Formula, Symmetry, Case, Method, Result
GeSiN₂O, No. 4, (100)-plane biaxial strain: +1.5%, revPBE+D3(BJ)-ATM, computed minimum direct energy gap 3.762 eV
NdFeAuSi₃, No. 187, -, DFT-PBE, magnetic moment 0.56 μB/atom
Cs₂SnClI₅, No. 107, at 1 gigapascals, PW91, mean atomic volume 40.3 Å^3/atom
NbSiAs, No. 129, -, DFT-PBEsol, mean density of states in a window of roughly ±0.2 eV centred on E_F 0.197 states/eV per atom